We ran r2SCAN meta-GGA on GdNiP(101̄4) surface (P6₃/mmc, hexagonal) (NiP-terminated, with 2 Gd beneath) and found that its local magnetic moment of the topmost Gd atoms is 7.12 μ_B. We ran r2SCAN+U on BaNiF₄(010) surface (Cmc2₁, orthorhombic) (F-terminated, with F and Ba beneath) and found that its local magnetic moment of the topmost Ni atoms is 1.72 μ_B. When the (011) surface of TaCo2B (P21/c) (ending in B over Co) is calculated with r2SCAN meta-GGA, the local magnetic moment of the topmost Co atoms is 1.24 μ_B. When the (011) surface of Ta6Mo5Mn (Immm) (ending in half a plane of Mn over Ta) is calculated with r2SCAN meta-GGA, the local magnetic moment of the topmost Mn atoms is 4.01 μ_B. When Mn₅SiB₂(001) surface (I4/mcm, tetragonal) (terminated by half a plane of Si, with 2 Mn beneath) is calculated with r2SCAN meta-GGA, the local magnetic moment of the topmost Mn atoms is 3.01 μ_B. When Co₂ZnGa(001) surface (I4/mmm, tetragonal) (terminated by half a plane of Co, with ZnGa beneath) is calculated with r2SCAN meta-GGA, the local magnetic moment of the topmost Co atoms is 1.82 μ_B. We ran r2SCAN+U on Sr₂MnMoO₆(101) surface (I4/m, tetragonal) (terminated by half a plane of Mn, with O beneath) and found that its local magnetic moment of the topmost Mn atoms is 3.69 μ_B. We ran r2SCAN meta-GGA on bcc Fe(100) surface (Fe-terminated, with Fe beneath) and found that its local magnetic moment of the topmost Fe atoms is 3.18 μ_B.